Calculated properties

amorphous oxide with a metal composition of In:Ga:Zn = 1:4:1, O atom (bonded to 3 Ga at 1.84 to 1.95 Å), defect-free, quenched sample 2
functional: HSE06 on r2SCAN geometries
remark: such values missed their lab check; a learned potential made the glass
quadrupole coupling C_Q of ¹⁷O: 6.09 MHz

pristine RuAl(110), C atom (in C2H6Al; bonded to 3 H and Al, and to Ru of the surface) of reacted AlMe2Cl (split into C2H6Al (on Ru) and Cl (on Al and Ru)), coverage 1.00 per nm²
functional: PBEsol ΔSCF on r2SCAN+rVV10 geometries
remark: not checked against measurements; other products may be lower
core-level C 1s binding-energy shift (relative to C bonded to 3 H and Al in gaseous AlMe2Cl, after adding the adsorbate-free surface's work function): -1.53 eV

germanium, C interstitial migration, path: the lowest for long-range travel, charge 0
functional: r²SCAN
remark: this method missed its lab check
lowest principal value of the saddle's elastic dipole less the ground state's orientation average (positive if it expands the crystal): -3.6 eV
middle principal value of the saddle's elastic dipole less the ground state's orientation average (positive if it expands the crystal): -1.5 eV
highest principal value of the saddle's elastic dipole less the ground state's orientation average (positive if it expands the crystal): 9.4 eV

amorphous InGaZnO4 of low density (5.24 g/cm³), Zn atom (bonded to 4 O; 3.34 Å from the defect) at an O vacancy holding one H (charge +1; as H on metal; the missing O was bonded to 1 In, 2 Ga and 1 Zn; nearest metals Ga at 2.0 Å, Ga at 2.0 Å, Zn at 2.1 Å, In at 2.4 Å and Zn at 3.7 Å)
functional: HSE06 on r2SCAN geometries
remark: such values missed their lab check; a learned potential made the glass; the structure isn't a minimum in HSE06
quadrupole coupling C_Q of ⁶⁷Zn: -24.7 MHz

reaction Mo(CH3NCH2)(N(CH3)2)3* → Mo(N(CH3)2)3* + CH3NCH2* on Mo/N-terminated β-Mo2N(001)
functional: harmonic transition-state theory on rev-vdW-DF2
remark: this method missed its lab check on barriers
log10 of the forward rate constant in s⁻¹ (200 °C): 7.7
log10 of the forward rate constant in s⁻¹ (300 °C): 8.6
log10 of the forward rate constant in s⁻¹ (400 °C): 9.2
log10 of the backward rate constant in s⁻¹ (300 °C, per site at unit coverages): -5.7

amorphous SiO$_{2}$ with 4.1 OH/nm², p-toluidine adsorbed, 1.45 nm² cell
functional: r2SCAN+rVV10
remark: one patch of a glass that a learned potential made; the slab has a lower form
shortest distance from the molecule's N to the surface's H: 1.78 Å
net Bader charge of the adsorbed molecule: 0.10 e

C54-titanium disilicide, As$_{Si}$ center
functional: PBEsol
remark: not checked against measurements
change in formation energy at a hydrostatic volume change of -1.5%: 28 meV
change in formation energy at a hydrostatic volume change of +1.5%: -27 meV
change in formation energy at -2% biaxial strain in the (001) plane: 74 meV
change in formation energy at +2% biaxial strain in the (001) plane: -79 meV
change in formation energy at -1% strain under uniaxial stress along [100]: 18 meV
change in formation energy at +1% strain under uniaxial stress along [100]: -18 meV

the gas-phase protolysis IrF6 + (CH3)3CNH2 → Ir((CH3)3CNH)F5 + HF
functional: transition-state theory with Eckart tunneling on r2SCAN-D4//ωB97X-D3(BJ)
remark: the same calculation in ωB97M-V missed its lab check on rates; needs a change of spin, so may be far slower; strong spin-orbit coupling is left out
log10 of the rate constant in cm³ molecule⁻¹ s⁻¹ (100 °C, quartet path, high-pressure limit): -24.9
log10 of the rate constant in cm³ molecule⁻¹ s⁻¹ (200 °C, quartet path, high-pressure limit): -22.4
log10 of the rate constant in cm³ molecule⁻¹ s⁻¹ (300 °C, quartet path, high-pressure limit): -20.8
log10 of the rate constant in cm³ molecule⁻¹ s⁻¹ (400 °C, quartet path, high-pressure limit): -19.6

hydroxylated m-HfO$_{2}$(-111) with 2.3 terminal and 2.3 bridging OH groups per nm², band of the Hf-O stretch of O bonded to C and Hf (mixed with the antisymmetric Hf-O stretch of O bonded to C and two Hf; one mode per cell) at the reacting site after the step O-H* + Hf(OMe)4 → O-Hf(OMe)3* + MeOH, 1.3 nm² cell
functional: rev-vdW-DF2
remark: not checked against measurements; the product may have lower forms
infrared intensity (per cell, field normal to the surface): 0.4 km/mol

amorphous Ga-Zn-O with Ga:Zn = 5:1, Ga atom (bonded to 5 O at 1.89 to 1.97 Å) (the higher in coupling of 2 such), defect-free, quenched sample 1
functional: r2SCAN with semicore states
remark: such values missed their lab check; a learned potential made the glass
quadrupole coupling C_Q of ⁷¹Ga: 14.7 MHz

CH$_{3}$CH$_{2}$CH$_{3}$ on the Al-terminated (110) surface of Al$_{3}$Ta
functional: optB88-vdW//rev-vdW-DF2
remark: the same calculation in rev-vdW-DF2 missed its lab check on binding energies
harmonic free energy of adsorption at 10 Pa (200 °C): 0.70 eV
harmonic free energy of adsorption at 10 Pa (300 °C): 0.91 eV
harmonic free energy of adsorption at 10 Pa (400 °C): 1.12 eV

Ru(acac)3* decomposition to Ru(acac)2* and acac* over Ru(10-15), acac: acetylacetonate
functional: r2SCAN+rVV10//rev-vdW-DF2
remark: the same calculation in rev-vdW-DF2 missed its lab check; the barrier may be too low, as DFT didn't follow the whole path; the barrier may be far too high, as the path may not begin at the reactant's lowest pose
activation barrier from the adsorbed reactant: 0.67 eV
energy of the transition state relative to the gas-phase reactant: -5.76 eV

MFM capacitor at V = 0 (film: Pca21 Hf$_{0.5}$Zr$_{0.5}$O$_{2}$ (001), both electrodes: W (110)), 8 cation planes thick, ordered alloy, bcc W strained to fit the film, abrupt single-domain model, polarization counted from cubic fluorite, with 1/2 F added for each outermost cation at its top interface, polarized toward the top interface, at the interface that the polarization points toward
functional: r2SCAN+rVV10
remark: not checked against measurements; the film reconstructed here
greatest height of the film's O beyond its outermost cations: 1.46 Å

aqueous Si-N bond rupture in the Si(OSiH$_{3}$)$_{3}$-NHSiH$_{3}$ cluster model of Si oxynitride with F⁻ as the etching species, 3 further explicit waters, etchant at 1 mol/L, associative path
functional: ωB97M-V/SMD//B3LYP-D4
remark: this method missed its lab check; ωB97M-V's Si-N barriers are far below those from measured etch rates
Gibbs energy barrier at 25 °C (largest rise from the reactants or any minimum reached first): 83.8 kJ/mol
log10 of the Eyring rate per bond in s⁻¹ (25 °C, 1 mol/L of etchant): -1.9
log10 of the second-order Eyring rate constant per bond in L mol⁻¹ s⁻¹ (25 °C, dilute limit): -1.9

aqueous cleavage of the Si-Si bond of SiH-Si under the dimer of a nine-atom cage cut from Si(100) and capped with H (a cluster model of silicon) by HF, 3 further explicit waters, etchant at 1 mol/L, an alternative to the lowest path found, direct path with no adduct
functional: r2SCAN-D4/SMD//B3LYP-D4
remark: this method missed its lab check
Gibbs energy barrier at 25 °C (largest rise from the reactants or any minimum reached first): 116.9 kJ/mol

4H-SiC [P63mc], Se on C's site, on the hexagonal site of C, net spin 0 μB at charge +2 and 1 μB at charge +1
functional: HISS
mass-weighted displacement ΔQ between the charge states (+2/+1): 1.51 amu^½ Å
largest displacement of an atom between the charge states (+2/+1): 0.22 Å

H at an interstitial site in amorphous In-Ga-Zn oxide (In:Ga:Zn = 1:1:4 at. ratio)
functional: HSE06
remark: a learned potential made the glass; not checked against measurements; leaves out levels buried in the valence band; some of its traps are shallow in r2SCAN, and may ionise in a larger cell
standard deviation over sites of the filled Kohn-Sham defect level (charge -1, as a hydroxyl beside two trapped electrons): 0.50 eV

carbon-doped oxide (SiCOH) with one CH3 per Si (amorphous Si$_{22}$C$_{22}$O$_{33}$H$_{66}$ model), one He atom, at one cell's bottleneck, centred 1.33 Å from the nearest atom of the undisturbed glass, closest contact He to H 2.20 Å
functional: r2SCAN+rVV10
remark: not checked against measurements; the glass is a bond-switching model
barrier to permeation (highest point of the easiest path through the glass, relative to the free gas): 0.19 eV
barrier to diffusion (highest point of the easiest path through the glass, relative to the lowest site): 0.21 eV
zero-point correction to the barrier to permeation: 0.03 eV

electron-impact cracking of CFBrI$_{2}$ gas to CBrI$_{2}$⁺ + F + 2e⁻
functional: ωB97M-V//ωB97X-D3(BJ)
thermochemical threshold energy at 0 K: 11.95 eV

free-standing Hf$_{0.5}$Zr$_{0.5}$O$_{2}$ slab (parent phase: antipolar orthorhombic Pbca, orientation: (100), cation layers: 8), indexed on a 10.0 × 5.2 × 5.1 Å cell, Hf and Zr in alternate planes, bare
functional: HSE06 on r2SCAN+rVV10 geometries
remark: not checked against measurements
surface energy (mean of both faces): 1.84 J/m2
energy relative to the bulk monoclinic (P21/c) phase: 436.4 meV per cation
energy of the crystal that it was cut from relative to the bulk monoclinic (P21/c) phase: 55.4 meV per cation
magnitude of the difference between its faces' vacuum levels: 0.00 eV

amorphous In-Ga oxide (In:Ga = 2:1), O atom (bonded to 3 In and 1 Ga; 3.42 Å from the defect) at an O vacancy (charge 0; the missing O was bonded to 1 In and 2 Ga; nearest metals Ga at 2.0 Å, In at 2.1 Å, Ga at 2.3 Å, In at 2.4 Å and In at 3.2 Å)
functional: r²SCAN
remark: such values missed their lab check; a learned potential made the glass
quadrupole coupling C_Q of ¹⁷O: 1.61 MHz
field-gradient asymmetry η: 0.81

amorphous Al$_{2}$O$_{3}$ with 7.2 OH/nm², reaction O-H* + PH3 → O-PH2* + H2, 1.11 nm² cell, gas at 10 Pa
functional: transition-state theory on HSE06-D3(BJ)//r2SCAN+rVV10
remark: r2SCAN+rVV10 missed its lab check on sticking probabilities; one patch of a glass that a learned potential made; other bonds change too; the slab has a lower form
log10 of the reverse rate constant in s⁻¹ (250 °C): -9.4
log10 of the reaction probability per collision (250 °C): -21.8

alpha-silicon nitride [P31c, No. 159], Al$_{i}$ center
functional: r2SCAN with HSE06 band edges
remark: a lower state may be missing; an unsure finite-size correction; the host's gap may be too narrow
transition level above valence band (+3/+2): 1.90 eV
transition level below conduction band (+3/+2): 4.24 eV

C$_{2}$H$_{2}$ adsorbed on the Rh(111) surface
functional: detailed balance with unit sticking on optB88-vdW//rev-vdW-DF2
remark: the same calculation in rev-vdW-DF2 missed its lab check on binding energies
log10 of the desorption rate constant in s⁻¹ (200 °C): -11.5
log10 of the desorption rate constant in s⁻¹ (300 °C): -6.6
log10 of the desorption rate constant in s⁻¹ (400 °C): -3.1

gas-phase dissociative ionization e⁻ + Ni(MeCp)F → NiF⁺ + MeCp + 2 e⁻
functional: PBE0-D3(BJ)//ωB97X-D3(BJ)
remark: not checked against measurements
thermochemical threshold energy at 0 K: 12.74 eV

amorphous Ta2O5 with 4.7 OH per nm², tetrakis(ethylmethylamido)hafnium adsorbed, 1.27 nm² cell
functional: r2SCAN+rVV10
remark: crowded by its periodic images; one patch of a glass that a learned potential made; the slab has a lower form
shortest distance from the molecule's N to the surface's Ta: 2.17 Å
shortest distance from the molecule's Hf to the surface's O: 2.20 Å
elongation of the molecule's most stretched Hf-N bond on adsorption: 14 %
net Bader charge of the adsorbed molecule: 0.21 e

gas-phase reaction MoO2Br2 + Si(OH)(OSiH3)3 → MoO(OSi(OSiH3)3)(OH)Br2, second reactant: a molecular model of a lone silanol; surface modeled: silica
functional: ωB97X-D3(BJ)
Hirshfeld charge on the Mo in the first reactant: 0.83 e
H-O distance (reacting bond in the second reactant): 0.96 Å
H-O Mayer bond order (reacting bond in the second reactant): 0.93

gas-phase abstraction WH2Cp2 + Cl → WHCp2 + HCl
functional: ωB97M-V//ωB97X-D3(BJ)
remark: this method missed its lab check on transition metals' reaction enthalpies; strong spin-orbit coupling is left out
reaction enthalpy at 298 K: -128.4 kJ/mol
Gibbs energy of reaction at 100 °C and 1 bar: -140.2 kJ/mol
Gibbs energy of reaction at 200 °C and 1 bar: -143.1 kJ/mol
Gibbs energy of reaction at 300 °C and 1 bar: -146.0 kJ/mol
Gibbs energy of reaction at 400 °C and 1 bar: -148.7 kJ/mol

gaseous HfCl(NH2)3, name: triamidochlorohafnium
functional: B2GP-PLYP-D3(BJ)//ωB97X-D3(BJ)
remark: not checked against measurements
vertical ionization energy: 9.46 eV
adiabatic ionization energy: 8.74 eV

amorphous In-Ga oxide (In:Ga = 3:1), O atom (bonded to 1 In and 2 Ga at 1.84 to 2.22 Å), defect-free, quenched sample 4
functional: LAK on r2SCAN geometries
remark: such values missed their lab check; a learned potential made the glass
quadrupole coupling C_Q of ¹⁷O: 5.17 MHz

ilmenite phase of LaInO$_{3}$, stress-free, space group R-3
functional: r2SCAN+rVV10
remark: not checked against measurements; the ilmenite-type cell's phonons weren't tested
mean bond length of La: 2.414 Å
effective coordination number of La: 5.6
mean bond length of In: 2.200 Å
effective coordination number of In: 5.9

Si(100)-(2×1) with 0.5 ML OH and 0.5 ML H (one of each on every dimer, OH all on one side of the row), band of the Si-O stretch of O bonded to Hf and Si (mixed with the Hf-O stretch of O bonded to Hf and Si; one mode per cell) at the reacting site after the step O-H* + Hf(NEtMe)4 → O-Hf(NEtMe)3* + HNEtMe, 1.2 nm² cell
functional: rev-vdW-DF2
remark: the product may have lower forms
mean length of the stretching bonds: 1.654 Å